Computed values

formula & case & functional & length of its H-Ge bond to the surface (before the kick) [Å] & Bader charge of the kicked H (before the kick) [e] \\
\hline
Ge(110) with one chemisorbed hydrogen atom on every atop site & recoil ejection of H from the surface, hydrogen at the very top of the slab, attached through 1 H–Ge bond, recoiling perpendicularly outward, 0 K, 1.36 nm² cell & r²SCAN & 1.55 & -0.28 \\
(100) face of Si0.5Ge0.5, 2×1 reconstructed and covered with one hydrogen per dimer atom, after gaining 1.6 HF units per square nanometer & recoil ejection of H from the surface, hydrogen at the very top of the slab, attached through 1 H–Ge bond, recoiling perpendicularly outward, 0 K, 1.22 nm² cell & r²SCAN & 1.54 & -0.27 \\